Computed values

With r²SCAN on HSE06 geometries, we obtain for a complex of an As-on-Si substitution and an O self-interstitial in α-quartz silicon(IV) oxide (charge 0, spin 1/2, about C1 symmetry, nucleus: As with 5 O at 1.71 to 1.78 Å, part of the defect, 1.72 Å from the atom with the most spin) (remark: the isotropic part lacks core polarization; in a test radical the isotropic part was over 25% off the all-electron value) an isotropic part of the ⁷⁵As hyperfine interaction of -127 MHz and a ⁷⁵As dipolar hyperfine coupling A_dip (A∥ = A_iso + 2A_dip) of -2.78 MHz.

Calculations on a surface Ru atom (bonded to 9 Ru, and to Sn of the adsorbate; level with the adsorbate-free surface's top heavy atom; one of 2 alike) beside reacted SnCl4 (split into Sn (on Ru) and 4 × Cl (on Ru)) on bare Ru(0001) (coverage 0.99 per nm²) with r²SCAN ΔSCF on r²SCAN+rVV10 geometries (remark: its lab check passed, but had no case like this; other products may be lower) yield an E_B(Ru 3d5/2) (E_F = 0, calibrated to one experimental line) of 279.46 eV, a ΔE_B(Ru 3d5/2) relative to the substrate line of -0.53 eV, an initial-state part of BE(Ru 3d5/2) − BE(substrate Ru 3d5/2) of -0.48 eV and a Ru 3d5/2 core-level shift from the substrate line (final-state part only) of -0.05 eV.

Calculations on Si substituting for Ni at the coincidence interface of Pnma NiSi(010) with Ta-terminated WC-type TaN(0001) (substituting on the most open Ni site, one antisite atom per 1.42 nm², matched at 5:19 surface cells, rotated by 7.4°, TaN strained by 3.5% and -3%) with r2SCAN (remark: not checked against measurements; an idealized interface, with no sites tried inside the TaN) yield a ΔE_seg from a substitutional site in bulk NiSi (negative = attractive) of -2.05 eV.

Calculations on one impact of a neutral 5 eV F atom on pristine molybdenum (110) surface (normal incidence, aimed 0.1 Å from the topmost Mo atom, impact parameters 0.10 Å to top-layer Mo and 1.47 Å to Mo lying 2.1 Å below the top, slab temperature 0 K, at maximum force on the projectile) with r²SCAN molecular dynamics (remark: one trajectory, not a mean) yield an instantaneous force on the projectile of 48.4 eV/Å, a distance r from the incident particle to the nearest Mo atom of 1.37 Å and a projectile position along the inward surface normal, with the highest host atom as zero of -1.37 Å.

With PBEsol on HSE06 geometries, we obtain for the model's 33 Zn atoms bonded to four O in the amorphous InGaZn4O7 in a stack of amorphous Al₂O₃ film on amorphous InGaZn₄O₇ (remark: atoms' shifts narrowly missed their lab check; one small model of the interface) a mean initial-state Zn 2p core-level shift (CLS), referenced to the average BE inside the a-InGaZn₄O₇ of 0.12 eV, a lowest initial-state Zn 2p BE shift with respect to the average line position inside the a-InGaZn₄O₇ of -0.29 eV and a highest initial-state Zn 2p CLS from the average line in the interior of the amorphous InGaZn₄O₇ of 0.62 eV.

With r²SCAN on r²SCAN+rVV10 geometries, we obtain for a Si atom (bonded to H and 3 C) of intact adsorbed SiHMe3 on am-HfO₂ with a surface OH concentration of 6.7 per nm² (adsorbed at an areal density of 0.84/nm²) (remark: one small patch, and a learned potential made the glass) a ground-state Bader charge of Si of 2.76 e, a Bader charge on core-ionised Si, counting the hole's positive charge of 1.81 e and an adsorbate's uptake of Bader electrons in response to core ionisation (overstates the charge transfer) of 0.12.

With r²SCAN+rVV10//rev-vdW-DF2, we obtain for CH₃CO(a) → CH₃C(a) + O(a) on the Rh(211) facet (remark: the same calculation in rev-vdW-DF2 missed its lab check; the slab's lower magnetic state isn't used) an activation energy (E_a) relative to the adsorbed reactant state of 0.79 eV.

Calculations on tin-doped ZrO₂, antipolar orthorhombic phase (Pbca), dopant concentration 18.8% of cation sites (no applied stress, one SQS realization with cell contents Zr₂₆Sn₆O₆₄) with r²SCAN+rVV10 (remark: not checked against measurements) yield an energy relative to the polar o-phase (Pca2_1) of -7.2 meV per formula unit.

With PBE0-D3(BJ)/SMD//B3LYP-D4, we obtain for the reaction H₂O + SiF(OH)₂(SiH₃) → SiF(OH)₃ + SiH₄ in aqueous solution (pure water as a continuum only, non-dissociated solutes at 1 mol/L) (remark: checked against only a few measurements) a free energy of reaction ΔG_r (T = 25 °C) of -109.2 kJ mol⁻¹.

Calculations on the gas-phase reaction GeMe3(SiH3) → GeMe2(SiH3) + Me with ωB97M(2)//PBE0-D3(BJ) yield a bond-breaking enthalpy at 298 K of 329.9 kJ mol⁻¹.

Calculations on NH₃ on clean Nb(110) (non-dissociative adsorption, θ = 0.81 nm⁻²) with r²SCAN+rVV10 yield a total Bader charge summed over the adsorbate atoms, net of nuclear charge of 0.03 e and a change in work function on adsorption (ΔΦ) of -0.71 eV.

With ωB97M-V//ωB97X-D3(BJ), we obtain for the gas-phase dissociation InCl(OH)2⁺ → InCl(OH) + OH⁺ (remark: not checked against measurements) a 0 K dissociation energy of 6.04 eV.

Calculations on atomic F adsorbed on diamond(111), with one H on each top C atom (areal density of adsorbates: 1.14 nm⁻²) with r²SCAN+rVV10 (remark: the gap nearly closes, so it's sensitive to the cell and method; at best metastable, as a reacted form is lower in r2SCAN+rVV10) yield a total Bader charge summed over the adsorbate atoms, net of nuclear charge of -0.63 e, an adsorption-induced vacuum level shift of 1.95 eV and an absolute net spin population of the adsorbate from Hirshfeld analysis of 0.30 μ_B.

Calculations on a Zn atom (bonded to 4 O; 2.95 Å from the defect) at an O vacancy holding one H (charge +1; as H on metal; the missing O was bonded to 1 In, 1 Ga and 2 Zn; nearest metals Zn at 1.8 Å, In at 2.2 Å, Zn at 2.3 Å, Zn at 3.0 Å and Ga at 3.1 Å) in non-crystalline InGaZnO₄ formed by cooling at 3 kelvin per picosecond with r2SCAN (remark: such values missed their lab check; a learned potential made the glass) yield a nuclear quadrupole coupling constant C_Q of ⁶⁷Zn of -18.4 MHz and an EFG tensor asymmetry of 0.33.

With transition-state theory on CCSD(T)//ωB97M-V with Lindemann falloff, we obtain for the gas-phase reaction Co(tmeda)Cl2 → Co(CH3N(CH2)CH2CH2N(CH3)CH3)Cl + HCl (tmeda: tetramethylethylenediamine) (remark: the same calculation in ωB97M-V missed its lab check on main-group rates; the saddle lies below the separated products; a ground state's spin is unsure; a bond opens before this saddle, over an unknown barrier) a log10 of the upper limit to the rate constant in s⁻¹ at 300 °C in 100 Pa of N₂ of -8.4.

With r²SCAN+rVV10, we obtain for pseudomorphic Pt/Au(111) (2 ML thick) a surface work function of 5.77 eV, a nearest-neighbour distance between first-layer atoms and substrate Au atoms of 2.82 Å, a net Bader charge per atom of the first layer of 0.02 e, an absolute value of the Hirshfeld-projected spin moment per atom, top layer of 0.39 μ_B and a top-layer d-band centroid relative to the Fermi energy of -2.14 eV.